Computed values

Formula, Symmetry, Functional, Remark, Energy of mixing from B5N4P and Al5N4P in the Imm2 structure [meV/atom]
Al4BN4P, Cm, TM, doubtful: it includes the strain energy of another functional's geometry, 168.2